[HSE] monoclinic GaSb3Sr3 [P21/c], silicon at the gallium position (site 1 of 2), 1/8 substitution (remark: doubtful: it includes the strain energy of another functional's geometry): energy of substitution = 1.5 eV
[MACE-MPA-0 (machine-learned potential)] monoclinic AuLaOS [P21], nitrogen at the oxygen position (site 2 of 2), 1/8 substitution (remark: doubtful): energy of substitution = 4.5 eV
[GGA-PBEsol] Sn3GeSi12 [Cm], In substituting for Sn (next to 3 Si and 1 Sn), 1 in 9: energy of substitution = 0.3 eV
[HSE] trigonal BaBi2O6 [P-31m], sulfur at the oxygen position, 1/18 substitution (remark: doubtful: it includes the strain energy of another functional's geometry): energy of substitution = 1.8 eV
[WC] Cu3Au-type Cu3Pd, germanium at the palladium position, 1/8 substitution (remark: doubtful: it includes the strain energy of another functional's geometry): energy of substitution = 0.0 eV
[DFT-LDA] orthorhombic N2PZr4 [Cmcm], oxygen at the nitrogen position, 1/8 substitution (remark: doubtful: it includes the strain energy of another functional's geometry): energy of substitution = -1.5 eV
[r2SCAN+rVV10] tetragonal Ag5InZn [P4/mmm], tin at the indium position, 1/4 substitution: energy of substitution = 0.3 eV
[r²SCAN] tetragonal GaPPd5 [P4/mmm], aluminum at the gallium position, 1/4 substitution: energy of substitution = -0.6 eV
[r²SCAN] monoclinic C8Hf7Ti [C2/m], zirconium at the hafnium position (site 4 of 4), 1/14 substitution: energy of substitution = 0.2 eV
[r²SCAN] monoclinic Ge6Mo9W [C2], lead at the molybdenum position (6-fold site), 1/18 substitution: energy of substitution = 4.4 eV
[GGA-PBEsol] tetragonal Ag2MgSn [P4/mmm], lead at the tin position, 1/8 substitution: energy of substitution = 0.4 eV
[GGA-PBEsol] cubic niobium monoxide [Pm-3m], scandium at the niobium position, 1/12 substitution: energy of substitution = -1.5 eV
[GAM] monoclinic CdCu2GeSTe3 [Cm], bromine at the tellurium position (site 1 of 2), 1/12 substitution (remark: doubtful: it includes the strain energy of another functional's geometry): energy of substitution = -0.4 eV
[GGA-PBEsol] trigonal Al3As2InP2 [P3m1], tellurium at the phosphorus position (next to 1 Al and 3 In), 1/18 substitution: energy of substitution = 1.3 eV
[GGA-PBEsol] cubic NbNi2Sn [Fm-3m], indium at the tin position, 1/8 substitution (remark: doubtful): energy of substitution = 0.0 eV
[r2SCAN+SOC] HfTa3C3 [R3m], W substituting for Ta (site 3 of 3), 1 in 12 (remark: doubtful: it includes the strain energy of another functional's geometry): energy of substitution = 0.7 eV
[r2SCAN+rVV10] D019 Ir3Mo, chromium at the iridium position, 1/18 substitution: energy of substitution = 0.3 eV
[DFT-LDA] tetragonal Sc6Se8Zr [I4/mmm], sulfur at the selenium position (6-fold site), 1/16 substitution: energy of substitution = -1.0 eV
[SevenNet-l3i5 (machine-learned potential)] 2H-gallium arsenide, molybdenum at the gallium position, 1/18 substitution: energy of substitution = 2.1 eV
[N12] triclinic Cd4Hg3SeTe6 [P1], antimony at the tellurium position (site 3 of 6), 1/12 substitution (remark: doubtful: it includes the strain energy of another functional's geometry): energy of substitution = 1.4 eV
[HSE06+D3(BJ)] trigonal Hf3S5Se5Ta2 [P3m1], arsenic at the sulfur position (site 1 of 5), 1/15 substitution: energy of substitution = 1.5 eV
[HSE] K2NiF4-type Ca2SiO4 [I4/mmm], V substituting for Si, 1 in 9: energy of substitution = 0.5 eV
[GGA-PBEsol] orthorhombic KNaPtTe2 [Cmc21], bromine at the tellurium position (7-fold site), 1/12 substitution: energy of substitution = 0.1 eV
[r²SCAN] rhombohedral P3RbZn4 [R-3m], sulfur at the phosphorus position (4-fold site), 1/12 substitution: energy of substitution = -0.6 eV
[HSE] hexagonal CaGeZn [P63/mmc], nickel at the zinc position, 1/8 substitution: energy of substitution = 0.5 eV
[HSE] tetragonal Ba4P2S [I41/amd], selenium at the phosphorus position, 1/8 substitution (remark: doubtful: it includes the strain energy of another functional's geometry): energy of substitution = -1.3 eV
[HSE] InSnSb [P3m1], Mg substituting for In, 1 in 9 (remark: doubtful: it includes the strain energy of another functional's geometry): energy of substitution = -0.3 eV
[PET-OMAD-S (machine-learned potential)] rhombohedral Au2BaSn [R-3m], zinc at the gold position, 1/16 substitution: energy of substitution = 0.4 eV
[mBEEF] LiNbO3-type zinc metatitanate, molybdenum at the zinc position, 1/8 substitution (remark: doubtful: it includes the strain energy of another functional's geometry): energy of substitution = 1.2 eV
[DFT-LDA] tetragonal FeMnP2Zr [I-4m2], hafnium at the zirconium position, 1/5 substitution (remark: doubtful: it includes the strain energy of another functional's geometry): energy of substitution = 0.3 eV
[rev-vdW-DF2] orthorhombic Nb13Ti3 [Amm2], tantalum at the niobium position (site 3 of 7), 1/26 substitution (remark: doubtful: it includes the strain energy of another functional's geometry): energy of substitution = 0.0 eV
[PET-MAD-S 1.6 (machine-learned potential)] trigonal ditungsten carbide [P-31m], magnesium at the tungsten position, 1/18 substitution: energy of substitution = 0.3 eV